Simulation summary

Task: estimate the transition-state theory on r2SCAN+rVV10 result for the reaction Si-Si + H2 → Si-H + H-Si of one molecule with one Si-Si bond in SiOₓ (amorphous, x = 1.5, cell formula Si44O66) (one 2.34 Å bond taken as representative, with the attacked Si bonded to 2 O and 2 Si and the leaving Si bonded to 4 Si at angles of 96°, 97° and 104° to the bond) (remark: not checked against measurements; the glass is a bond-switching model; other bonds change too; may be several orders of magnitude too high; no tunnelling or back reaction).
Answer: log10 of the rate constant in s⁻¹ (once the molecule is beside the bond, 25 °C) -19.2 and log10 of the rate per bond in s⁻¹ (in equilibrium with the gas at 1 bar, 25 °C) -32.4

Task: estimate the r2SCAN+rVV10 result for polar orthorhombic (Pca21) HfO2 with Tm on 12.5% of the cation sites and compensating vacancies on 3.12% of the O sites (zero stress, one Hf28Tm4O62 SQS supercell, coherent switching path through the t-phase).
Answer: mean travel of the anions relative to the cations 0.422 Å and effective charge of an anion over its travel -1.99 e

Task: estimate the ωB97M-V/SMD//B3LYP-D4 result for the aqueous cleavage of the Si-O bond of Si(OH)2-O in the ring Si(OH)2O(SiH2O) (a cluster model of strained SiO2) by HO2⁻ (keeping its O-O bond) (3 additional explicit water molecules, 1 M etchant, associative mechanism) (remark: this method missed its lab check; the change with temperature is unreliable; another of the molecules may react from a side branch more easily).
Answer: Gibbs energy barrier at 80 °C (largest rise from the reactants or any minimum reached first) 35.9 kJ/mol and log10 of the Eyring rate per bond in s⁻¹ (80 °C, 1 mol/L of etchant) 7.6

Task: estimate the r2SCAN ΔSCF on r2SCAN+rVV10 geometries result for an N atom (bonded to 2 C and Sn; one of 2 alike) of intact adsorbed Sn(NMe2)4 on uncovered (111) face of aluminum (coverage 0.91 × 10¹⁴ cm⁻²) (remark: its lab check passed, but had no case like this; partly dissociated, with a bond stretched by over 18%; at best metastable, as a reacted form is lower; a charge-transfer final state, so the main line may lie higher).
Answer: core-level N 1s binding energy (from the Fermi level, calibrated to one measured line) 397.64 eV

Task: estimate the optB88-vdW//rev-vdW-DF2 result for the reaction SiHCl3* → SiCl3* + H* on Si-terminated NiSi2(111) precovered with 1.7 PF3 per nm² (1.15 nm² cell) (remark: the same calculation in rev-vdW-DF2 missed its lab check on clean surfaces' barriers).
Answer: activation barrier from the adsorbed reactant 0.44 eV, energy of the transition state relative to the gas-phase reactant -0.15 eV and energy of the transition state less that on the clean surface, both relative to the gas -0.20 eV

Task: estimate the HSE06 result for Ir on Al's site in InAl3As4 (P-43m) (an ordered alloy).
Answer: distance from the Ir atom to its nearest neighbour, As (charge -1) 2.40 Å, displacement of the Ir atom from the lattice site (charge -1) 0.19 Å, distance from the Ir atom to its nearest neighbour, As (charge -2) 2.41 Å and displacement of the Ir atom from the lattice site (charge -2) 0.16 Å

Q: What does rev-vdW-DF2 give for the reaction MoH2(EtCp)2* + H* → MoH2(EtCp)* + EtCpH* on Mo(110) precovered with 9.1 H per nm² (1.75 nm² cell, EtCpH: 1-ethylcyclopentadiene) (remark: this method missed its lab check on clean surfaces' barriers; an adsorbate's ring lies on the surface, and has nearly left its metal; the barrier may be too low, as DFT didn't follow the whole path; DFT didn't follow the whole path)?
A: The activation barrier from the separately adsorbed reactants is 2.92 eV.

Q: What does r2SCAN+rVV10 give for a Se atom (bonded to 2 H, and to Hf of the surface) of intact adsorbed H2Se on OH-terminated amorphous HfO2 (6.7 OH nm⁻²) (coverage 0.84 × 10¹⁴ cm⁻²) (remark: one small patch, and a learned potential made the glass)?
A: The shortest bond length Se-H is 1.47 Å, the longest bond length Se-H is 1.48 Å, the bond length Se-Hf (to the surface) is 3.19 Å and the height above the adsorbate-free surface's top heavy atom is -0.9 Å.

Q: What does r2SCAN on HSE06 geometries give for a substitutional zinc impurity next to a substitutional platinum impurity in c-elemental silicon (charge -1, spin 1/2, about Cs symmetry, nucleus: Pt with 3 Si at 2.32 to 2.34 Å and 1 Zn at 2.54 Å, part of the defect and with the most spin) (remark: sensitive to the k-mesh)?
A: The net spin on the atom (in its Voronoi cell) is 0.209 electrons.

Q: What does rev-vdW-DF2 give for Ti_5 cluster on 1L-MoSe2 (no reaction with the surface) (remark: the same calculation in r2SCAN+rVV10 missed its lab check; rests on an intact structure that is metastable against reacting with the surface)?
A: The energy of the heaped or upright form less the flat-lying form is -0.24 eV.

Q: What does rev-vdW-DF2 on r2SCAN+rVV10 geometries give for the reaction Si-O + CH3OH → Si-OCH3 + H-O of one molecule with one Si-O bond in La2Si2O7 (amorphous) (at a 1.64 Å scissile bond chosen as representative, where the attacked silicon has 4 O ligands and the leaving oxygen binds 1 Si and 2 La at 95° and 118° to the bond) (remark: the same calculation in r2SCAN+rVV10 missed its lab check on reaction energies; a learned potential made the glass; other bonds change too; the search is unsure in glasses with a metal; the molecule splits at another bond first)?
A: The reaction energy (from the free gas and the empty glass, negative if favourable) is 1.92 eV.

Q: What does HSE06 give for Mo on Ga's site in β-Ga2O3 (C2/m) (charge +1, spin 1, on the Ga site with 6 O at a mean 2.00 Å, about C1 symmetry, nucleus: O with 2 Ga at 1.84 to 1.96 Å and 1 Mo at 2.03 Å, 2.03 Å from the atom with the most spin)?
A: The net p spin on the atom (in its PAW sphere) is 0.041 electrons.